Computed values

1. ditungsten boride (space group I4/mcm), substitutional aluminum impurity at the tungsten site (Al<sub>W</sub>), 1 out of 16: vdW-DF-cx (remark: doubtful: it includes the strain energy of another functional's geometry) substitution energy 0.34 eV